DFT results

- monoclinic lithium indium tungsten oxide (LiInW2O8) (C2/c), (010) surface plane, top layer 4 O, then In: r²SCAN displacement of surface oxygen atoms away from the middle of the slab 0.03 Å
- monoclinic silver nickel fluoride (AgNiF5) (C2/c), (010) surface plane, top layer half a layer of F, then 3 F: r2SCAN+U displacement of surface fluorine atoms away from the middle of the slab 0.02 Å
- antifluorite Rb2O (Fm-3m), (111) surface, ending in Rb over O: r2SCAN+rVV10 (remark: The ionisation energy lies outside the usual range, so it may be wrong) displacement of surface rubidium atoms away from the middle of the slab 0.11 Å
- monoclinic AuCuSeS3 (P2_1/m), (10-1) surface plane, top layer Se, then 2 S: r²SCAN displacement of surface selenium atoms away from the middle of the slab 0.01 Å
- Ba3MgO (Pm-3m), (110) surface, ending in half a plane of BaMgO over 2 Ba: r2SCAN+rVV10 displacement of surface oxygen atoms away from the middle of the slab -0.66 Å, displacement of surface barium atoms away from the middle of the slab 0.44 Å, displacement of surface magnesium atoms away from the middle of the slab -0.30 Å
- monoclinic AuGeP (C2), (100) surface plane, top layer P, then Ge: r²SCAN displacement of surface phosphorus atoms away from the middle of the slab 0.06 Å
- GdAlO3 perovskite (Pnma), (001) surface, ending in 2 O over O: r²SCAN displacement of surface oxygen atoms away from the middle of the slab -0.21 Å
- monoclinic SrCu2Se2O6Cl2 (P2_1), (100) surface plane, top layer O, then SrSeCl: r²SCAN displacement of surface oxygen atoms away from the middle of the slab -0.15 Å
- orthorhombic ZrRh intermetallic (Cmcm), (010) surface plane, top layer Rh, then Zr: r²SCAN displacement of surface rhodium atoms away from the middle of the slab -0.37 Å
- trigonal palladium germanide (Pd25Ge9) (P-3), (0001) surface plane, top layer half a layer of Pd, then 3 Pd: r²SCAN displacement of surface palladium atoms away from the middle of the slab -0.26 Å
- monoclinic GeAsTe3 (P2_1/m), (100) surface plane, top layer Te, then As: r2SCAN+rVV10 displacement of surface tellurium atoms away from the middle of the slab -0.18 Å
- monoclinic MgBa2B2S6 (C2/m), (001) surface plane, top layer Ba, then 2 S: r²SCAN displacement of surface barium atoms away from the middle of the slab -0.20 Å
- rhombohedral cobalt nickel silicide (CoNiSi4) (R-3m), (01-12) surface plane, top layer 2 Si, then CoNi: r²SCAN displacement of surface silicon atoms away from the middle of the slab -0.12 Å
- half-Heusler NiMnSb, (110) surface plane, top layer NiMnSb, then NiMnSb: r²SCAN displacement of surface manganese atoms away from the middle of the slab -0.08 Å, displacement of surface nickel atoms away from the middle of the slab -0.14 Å, displacement of surface antimony atoms away from the middle of the slab 0.10 Å
- tetragonal Sr4LiSi4N8F (P4nc), (110) surface plane, top layer half a layer of N, then Si: r²SCAN displacement of surface nitrogen atoms away from the middle of the slab -0.36 Å
- trigonal barium cobalt oxide (BaCoO2) (P3_121), (10-10) surface plane, top layer CoO, then Ba: r2SCAN+U displacement of surface cobalt atoms away from the middle of the slab -0.44 Å, displacement of surface oxygen atoms away from the middle of the slab -0.01 Å
- tetragonal V2O5P, (110) surface plane, top layer half a layer of OP, then V2O4: r²SCAN displacement of surface phosphorus atoms away from the middle of the slab -0.05 Å, displacement of surface oxygen atoms away from the middle of the slab -0.17 Å
- CrWF6 (R-3), (11-20) surface, ending in F over F and F: r2SCAN+U displacement of surface fluorine atoms away from the middle of the slab -0.18 Å
- monoclinic barium cadmium arsenide (Ba3Cd2As4) (C2/m), (100) surface plane, top layer As, then Cd: r2SCAN+rVV10 displacement of surface arsenic atoms away from the middle of the slab 0.08 Å
- orthorhombic Ag2GeTe3 (Cmc2_1), (110) surface plane, top layer GeTe2, then Ag: r2SCAN+rVV10 displacement of surface germanium atoms away from the middle of the slab -0.62 Å
- CuPt-ordered In2SbAs (R3m), (11-20) surface plane, top layer In2SbAs, then In2SbAs: r2SCAN+rVV10 displacement of surface antimony atoms away from the middle of the slab 0.48 Å, displacement of surface arsenic atoms away from the middle of the slab 0.06 Å
- SrCaZnSbAs (Cmc21), (010) surface, ending in Sr over As: r2SCAN+rVV10 displacement of surface strontium atoms away from the middle of the slab -1.14 Å
- monoclinic Zn3As2O8 (P2_1/c), (010) surface plane, top layer half a layer of Zn, then O: r²SCAN displacement of surface zinc atoms away from the middle of the slab -0.78 Å
- tetragonal zirconium vanadium germanide (ZrVGe) (I4/mmm), (001) surface plane, top layer Zr, then Ge: r²SCAN displacement of surface zirconium atoms away from the middle of the slab -0.24 Å
- orthorhombic LaMg2Ni intermetallic (Cmcm), (001) surface plane, top layer Mg, then LaNi: r²SCAN displacement of surface magnesium atoms away from the middle of the slab -0.09 Å
- hexagonal calcium rhodium boride (CaRh3B2) (P6/mmm), (10-10) surface plane, top layer half a layer of CaRh, then B: r²SCAN displacement of surface rhodium atoms away from the middle of the slab -0.15 Å, displacement of surface calcium atoms away from the middle of the slab -0.33 Å
- rhombohedral CaBa2C6O6N6 (R-3), (0001) surface plane, top layer Ba, then C3O3N3: r²SCAN displacement of surface barium atoms away from the middle of the slab -0.63 Å
- Mo3Cr2MnB4 (Amm2), (010) surface, ending in half a plane of Cr over Mo: r²SCAN displacement of surface chromium atoms away from the middle of the slab 0.06 Å
- CrV3O9 (C2/c), (100) surface, ending in half a plane of Cr over O: r2SCAN+U displacement of surface chromium atoms away from the middle of the slab -0.73 Å
- tetragonal tantalum silicide (Ta3Si2) (P4/mbm), (201) surface plane, top layer Si, then Ta: r²SCAN displacement of surface silicon atoms away from the middle of the slab 0.11 Å
- orthorhombic palladium silicide (PdSi2) (Cmce), (100) surface plane, top layer half a layer of Si, then Pd: r²SCAN displacement of surface silicon atoms away from the middle of the slab -0.35 Å
- orthorhombic Ca3Ga4 intermetallic (Immm), (101) surface plane, top layer half a layer of Ca, then Ca and Ga: r²SCAN displacement of surface calcium atoms away from the middle of the slab -0.40 Å